Simulation summary

## CsAcTe₂ (R3̄m)
r²SCAN+rVV10 results
atomic volume: 45.7 A^3/atom

## Zn₂Ti₃O₈ (Cmc2₁)
r²SCAN results
shear modulus G: 67.8 GPa
Young's modulus: 178 GPa

## 4H-gallium arsenide
HSE results
computed smallest valence-to-conduction band separation at the same k-point: 1.36 eV
computed band gap with SOC: 1.24 eV
measured: GaAs (cubic, F-43m): band gap 1.42 eV (direct); GaAs (zincblende, F-43m): band gap 1.43 eV

## AgMg₆ScS₈ (Fm3̄m)
HSE results
total magnetic moment per atom: 0.00 μB/atom

## CaCu₆O₈ (Fm3̄m)
r²SCAN results
bulk modulus: 141 GPa

## CaYNiGa₃ (P4̄m2)
GGA-PBEsol results
shear modulus G: 41 GPa
Young's modulus: 104 GPa

## Ba2GeSiN4 (Cmc21)
r²SCAN results
atomic volume: 15.9 A^3/atom

## (1 1 1̄)-oriented arsenopyrite-type cobalt diantimonide surface, spin-paired calculation
r²SCAN results
WF: 4.69 eV

## SiPSe (Pnna)
HSE06+D3 results
total magnetic moment per atom: 0.00 μB/atom

## Hf3Zr5N8 (R-3m), (01-12) surface
r²SCAN results
surface energy σ: 1.62 J m⁻²

## Ba₂BiGaO₆ (Fm3̄m)
r²SCAN+rVV10 results
volumetric mass density: 7.84 g/cm^3
E_hull (compound itself excluded from the hull): -19 meV atom⁻¹
cohesive energy: 4.97 eV per atom
Fermi-level density of states: 0.03 per eV per atom

## HfCd (P4mm)
r²SCAN results
volumetric mass density: 11.33 g/cm^3
E_hull (compound itself excluded from the hull): 10 meV atom⁻¹
cohesive energy: 3.80 eV per atom
Fermi-level density of states: 0.50 per eV per atom